Sn at the coincidence interface of Al(111) with Al2-terminated α-Al2O3(0001) (most stable site, one solute atom per 0.83 nm², matched at 3:1 surface cells, rotated by 30°, Al2O3 strained by 2.8% and 2.8%) was studied in r2SCAN (remark: an idealized interface, with no sites tried inside the Al2O3; the interface's composition is only metastable), where its distance from the Sn solute to the nearest Al atom equals 2.72 Å, its distance from the Sn solute to the nearest O atom equals 3.61 Å and its Sn solute Voronoi volume equals 18.3 Å3.